compound & case & functional & remark & N 1s binding energy relative to the Fermi level, calibrated to one measured line [eV] & N 1s CLS vs. the average BE in the defect-free electrode interior [eV] \\
\hline
a-HfO₂/a-SiO₂ capacitor with TiN(001) top and bottom electrodes and an extra 1.7 O atoms per nm² & N atom (bonded to 5 Ti at 2.07 to 2.19 Å and 1 La at 2.85 Å; bonded to the added La; in the electrode's outer plane against the amorphous HfO2) at La on Hf's site (2.9 Å into the amorphous HfO2 from the electrode's outer plane) in a stack & LAK ΔSCF on r2SCAN geometries & atoms' shifts narrowly missed their lab check; one small model of the interface; includes a wider rearrangement of the stack & 396.70 & -0.41 \\